Simulation summary

[r2SCAN meta-GGA] tetragonal ZrNb2Mg2 (I4/mmm), keeping the Mg2Hf2Zr lattice: mean NN distance = 3.113 angstrom, average Nb-site bond length (12 nearest neighbors) = 3.140 angstrom
[HSE06 hybrid DFT] B1 GaN, (111) plane strained biaxially by -3%, remaining dimensions unchanged: mean NN distance = 2.063 angstrom, minimum first-shell coordination distance d_min of Ga = 2.063 angstrom, longest Ga–neighbour distance in the first coordination sphere = 2.063 angstrom
[HSE06 hybrid DFT] Zn7S3Te4 (Imm2), +1.5% shear strain between [001] and [100]: mean NN distance = 2.468 angstrom, minimum first-shell coordination distance d_min of S = 2.352 angstrom, longest S–neighbour distance in the first coordination sphere = 2.477 angstrom
[HSE06 hybrid DFT] orthorhombic AgLaCaSeTe2 (Cmcm), keeping the SrLaAgSeTe2 lattice: mean NN distance = 2.887 angstrom, average Ca-site bond length (9 nearest neighbors) = 3.487 angstrom
[r2SCAN meta-GGA] trigonal Pb7Ge9 (P3m1), keeping the Sn7Ge9 lattice: mean NN distance = 2.570 angstrom, average Pb-site bond length (4 nearest neighbors) = 2.707 angstrom
[r2SCAN meta-GGA] monoclinic Al4GaAs2N3 (C2), keeping the GaAl4P2N3 lattice: mean NN distance = 1.997 angstrom, average As-site bond length (4 nearest neighbors) = 2.354 angstrom
[HSE06 hybrid DFT] trigonal Lu2O2Te (P-3m1), (10-10) plane strained biaxially by +1%, remaining dimensions unchanged: mean NN distance = 2.405 angstrom, minimum first-shell coordination distance d_min of Lu = 2.228 angstrom, longest Lu–neighbour distance in the first coordination sphere = 2.286 angstrom
[r2SCAN meta-GGA] Zr4AgGa (I422), -2.4% uniaxial strain along [100], other dimensions held: mean NN distance = 2.794 angstrom, minimum first-shell coordination distance d_min of Ag = 2.586 angstrom, longest Ag–neighbour distance in the first coordination sphere = 2.920 angstrom
[r2SCAN meta-GGA] trigonal Zn2AgAu2Ca (P-3m1), (0001) plane strained biaxially by -3%, remaining dimensions unchanged: mean NN distance = 2.656 angstrom, minimum first-shell coordination distance d_min of Ag = 2.797 angstrom, longest Ag–neighbour distance in the first coordination sphere = 3.324 angstrom
[r2SCAN meta-GGA] rhombohedral Nb4V (R-3m), keeping the VMo4 lattice: mean NN distance = 2.676 angstrom, average Nb-site bond length (8 nearest neighbors) = 2.702 angstrom
[r2SCAN meta-GGA] orthorhombic RhAlMo2 (Cmmm), keeping the Mo2IrRh lattice: mean NN distance = 2.739 angstrom, average Al-site bond length (12 nearest neighbors) = 2.745 angstrom
[r2SCAN meta-GGA] RbLiCl2 (P4/nmm), +2.4% uniaxial strain along [001], other dimensions held: mean NN distance = 2.650 angstrom, minimum first-shell coordination distance d_min of Rb = 3.372 angstrom, longest Rb–neighbour distance in the first coordination sphere = 3.958 angstrom
[r2SCAN meta-GGA] Nb3Rh (Pm-3n), +1.5% biaxial strain in the (001) plane, other dimensions held: mean NN distance = 2.671 angstrom, minimum first-shell coordination distance d_min of Nb = 2.574 angstrom, longest Nb–neighbour distance in the first coordination sphere = 3.192 angstrom
[r2SCAN meta-GGA] orthorhombic MgS (Pmmn), keeping the MgSe lattice: mean NN distance = 2.534 angstrom, average S-site bond length (4 nearest neighbors) = 2.553 angstrom
[DFT (PBEsol)] rhombohedral In2ScYN4 (R3m), uniaxial strain ∥ [0001]: -3%, transverse dimensions constant: mean NN distance = 2.287 angstrom, minimum first-shell coordination distance d_min of Sc = 2.229 angstrom, longest Sc–neighbour distance in the first coordination sphere = 2.288 angstrom
[HSE06 hybrid DFT] orthorhombic Cd2BeO3 (Imm2), (001) plane strained biaxially by -2.4%, remaining dimensions unchanged: mean NN distance = 1.806 angstrom, minimum first-shell coordination distance d_min of O = 1.596 angstrom, longest O–neighbour distance in the first coordination sphere = 1.774 angstrom
[r2SCAN meta-GGA] orthorhombic ordered GaP0.25As0.75 (Amm2), keeping the In4PAs3 lattice: mean NN distance = 2.595 angstrom, average Ga-site bond length (4 nearest neighbors) = 2.623 angstrom
[r2SCAN meta-GGA] Sr3Ca3GeO8 (C2/m), +3% biaxial strain in the (001) plane, other dimensions held: mean NN distance = 2.249 angstrom, minimum first-shell coordination distance d_min of Ca = 2.442 angstrom, longest Ca–neighbour distance in the first coordination sphere = 2.538 angstrom
[r2SCAN meta-GGA] AgAuIn2 (P-3m1), on the lattice of PdAuIn2: mean NN distance = 2.766 angstrom, average Ag-site bond length (8 nearest neighbors) = 2.796 angstrom
[r2SCAN meta-GGA] tetragonal ZnCo2V (P4/mmm), strained +1.5% in shear between [110] and [001]: mean NN distance = 2.422 angstrom, minimum first-shell coordination distance d_min of Zn = 2.493 angstrom, longest Zn–neighbour distance in the first coordination sphere = 2.888 angstrom
[r2SCAN meta-GGA] monoclinic BiLaNa2TeS3 (Pm), uniaxial strain ∥ [001]: +1%, transverse dimensions constant: mean NN distance = 2.882 angstrom, minimum first-shell coordination distance d_min of Bi = 2.812 angstrom, longest Bi–neighbour distance in the first coordination sphere = 3.058 angstrom
[r2SCAN meta-GGA] orthorhombic CdCa2Te2S (Immm), keeping the Ca2MgTe2S lattice: mean NN distance = 2.872 angstrom, average Cd-site bond length (6 nearest neighbors) = 2.997 angstrom
[r2SCAN meta-GGA] tetragonal GaMnGe (P4/nmm), strained +2.25% in shear between [110] and [001]: mean NN distance = 2.522 angstrom, minimum first-shell coordination distance d_min of Mn = 2.594 angstrom, longest Mn–neighbour distance in the first coordination sphere = 2.840 angstrom
[r2SCAN meta-GGA] ScGaAl2N4 (Pmm2), +4.5% biaxial strain in the (001) plane, other dimensions held: mean NN distance = 1.992 angstrom, minimum first-shell coordination distance d_min of Al = 1.968 angstrom, longest Al–neighbour distance in the first coordination sphere = 1.978 angstrom
[r2SCAN meta-GGA] wurtzite ZnTe, strained +1.8% in shear between [1-100] and [11-20]: mean NN distance = 2.641 angstrom, minimum first-shell coordination distance d_min of Zn = 2.641 angstrom, longest Zn–neighbour distance in the first coordination sphere = 2.652 angstrom
[r2SCAN meta-GGA] tetragonal AlTa (P4/nmm), keeping the WAl lattice: mean NN distance = 2.670 angstrom, average Ta-site bond length (14 nearest neighbors) = 2.896 angstrom
[r2SCAN meta-GGA] monoclinic ordered SnS0.75Te0.25 (C2/m), keeping the Pb4S3Te lattice: mean NN distance = 2.881 angstrom, average Sn-site bond length (6 nearest neighbors) = 3.062 angstrom
[r2SCAN+D3(BJ)] monoclinic Mo3SSe4Te (Cm), (100) plane strained biaxially by -3.6%, remaining dimensions unchanged: mean NN distance = 2.481 angstrom, minimum first-shell coordination distance d_min of Se = 2.494 angstrom, longest Se–neighbour distance in the first coordination sphere = 2.522 angstrom
[r2SCAN meta-GGA] hexagonal GaNi2Si (P63/mmc), keeping the Ni2GaAl lattice: mean NN distance = 2.410 angstrom, average Si-site bond length (8 nearest neighbors) = 2.571 angstrom
[r2SCAN meta-GGA] tetragonal Al5Pd4Ni (P4/mmm), keeping the NiCu4Al5 lattice: mean NN distance = 2.531 angstrom, Pd-site bond distance averaged over the first neighbor shell = 2.663 angstrom
[r2SCAN meta-GGA] half-Heusler IrTaGe, keeping the TaIrSi lattice: mean NN distance = 2.562 angstrom, average Ge-site bond length (4 nearest neighbors) = 2.562 angstrom
[r2SCAN+D3(BJ)] monoclinic ThSrBr6 (C2/m), keeping the CaThBr6 lattice: mean NN distance = 2.833 angstrom, average Sr-site bond length (6 nearest neighbors) = 2.984 angstrom